Computed values

the reaction CH3CH2OH* → CH2CH2OH* + H* on Rh(111) precovered with 9.9 F per nm², 1.01 nm² cell
functional: harmonic transition-state theory on RPBE//rev-vdW-DF2
log10 of the forward rate constant in s⁻¹ at 200 °C: -2.1
log10 of the forward rate constant in s⁻¹ at 300 °C: 0.3
log10 of the forward rate constant in s⁻¹ at 400 °C: 2.0
log10 of the reverse rate constant in s⁻¹ at 300 °C, per site at unit coverages: 10.3

bond-breaking step CH$_3$CH$_2$I* → CH$_3$CHI* + hydrogen adatom on ruthenium (0001) with a preadsorbed C$_2$H$_5$ density of 4.9 nm⁻², 1.02 nm² cell
functional: harmonic transition-state theory on rev-vdW-DF2
remark: this method missed its lab check on clean surfaces' barriers; the layer has a lower arrangement that the search missed; the barrier may be too high, as the path starts above the reactants' lowest state; the layer rearranges into a higher form than its reference, and a lower one may exist; the search may have missed a lower arrangement of the layer; may be too fast, as any rise to the separated fragments isn't counted; a reactant or product has no intact minimum
log10 of the forward rate constant in s⁻¹ at 200 °C: -2.0
log10 of the forward rate constant in s⁻¹ at 300 °C: 0.5
log10 of the forward rate constant in s⁻¹ at 400 °C: 2.2
log10 of the reactive sticking probability at 300 °C, assuming no blocking by the layer: -8.9

dissociation of adsorbed Si$_2$Cl$_6$ into SiCl$_2$SiCl$_3$* and Cl* on the Ni/Si-terminated (111) surface of NiSi at a Cl precoverage of 5.2 nm⁻², 1.16 nm² cell
functional: harmonic transition-state theory on rev-vdW-DF2
remark: this method missed its lab check on clean surfaces' barriers; the barrier may be too high, as the path starts above the reactants' lowest state; the layer rearranges into a higher form than its reference, and a lower one may exist; the search may have missed a lower arrangement of the layer; may be too fast, as any rise to the separated fragments isn't counted
log10 of the forward rate constant in s⁻¹ at 200 °C: -4.3
log10 of the forward rate constant in s⁻¹ at 300 °C: -1.4
log10 of the forward rate constant in s⁻¹ at 400 °C: 0.6
log10 of the reactive sticking probability at 300 °C, assuming no blocking by the layer: -14.6

the reaction CH3OH* → CH2OH* + H* on Ir(100)
functional: harmonic transition-state theory on RPBE//rev-vdW-DF2
log10 of the forward rate constant in s⁻¹ at 200 °C: 5.6
log10 of the forward rate constant in s⁻¹ at 300 °C: 6.7
log10 of the forward rate constant in s⁻¹ at 400 °C: 7.5
log10 of the reverse rate constant in s⁻¹ at 300 °C, per site at unit coverages: 4.3
log₁₀ of the surface reaction probability per collision from the gas phase at 300 °C: -8.8

reaction Al(C2H5)2(EtCp)* → Al(C2H5)(EtCp)* + C2H5* on Al/Ru-terminated RuAl(110)
functional: harmonic transition-state theory on RPBE//rev-vdW-DF2
remark: an adsorbate's ring lies on the surface, and has nearly left its metal
log10 of the forward rate constant in s⁻¹ at 200 °C: 13.0
log10 of the forward rate constant in s⁻¹ at 300 °C: 13.1
log10 of the forward rate constant in s⁻¹ at 400 °C: 13.1
log10 of the reverse rate constant in s⁻¹ at 300 °C, per site at unit coverages: 8.6

the reaction HCHO* → HCO* + H* on Mo(110) precovered with 2.9 (CH3)3CN per nm², 1.75 nm² cell
functional: harmonic transition-state theory on RPBE//rev-vdW-DF2
log10 of the forward rate constant in s⁻¹ at 200 °C: 10.3
log10 of the forward rate constant in s⁻¹ at 300 °C: 10.8
log10 of the forward rate constant in s⁻¹ at 400 °C: 11.2
log10 of the reverse rate constant in s⁻¹ at 300 °C, per site at unit coverages: 6.2

the reaction MoF6* → MoF5* + F* on Si-terminated tetragonal MoSi2(112) precovered with 14.5 F per nm², 1.24 nm² cell
functional: harmonic transition-state theory on RPBE//rev-vdW-DF2
remark: the surface itself rearranges; the layer rearranges into a lower form than its reference; it may split as it lands; the layer has a lower arrangement that the search missed; counts from the reactant's rearranged layer; the top may be too high, as its layer is in a higher form than the reactant's; may include a further rebuilding of the surface; no saddle was found on the path; the reactant is unbound in this method, so this means little
log10 of the forward rate constant in s⁻¹ at 200 °C: 9.4
log10 of the forward rate constant in s⁻¹ at 300 °C: 10.1
log10 of the forward rate constant in s⁻¹ at 400 °C: 10.5

reaction Co(Me-amd)* + H* → Co* + HMe-amd* on Co/Si-terminated CoSi2(110), HMe-amd: N,N'-dimethylacetamidine, Me-amd: N,N'-dimethylacetamidinate
functional: harmonic transition-state theory on r²SCAN+rVV10//rev-vdW-DF2
remark: the same calculation in rev-vdW-DF2 missed its lab check on barriers
log10 of the forward reaction rate per site in s⁻¹ at unit coverages and 200 °C: 1.4
log10 of the forward reaction rate per site in s⁻¹ at unit coverages and 300 °C: 3.4
log10 of the forward reaction rate per site in s⁻¹ at unit coverages and 400 °C: 4.9
log10 of the reverse rate constant in s⁻¹ at 300 °C, per site at unit coverages: 4.0